First-principles data

We ran SOGGA11 on Fe6In5Pb (Immm) and found that its formation energy is 0.02 eV/atom.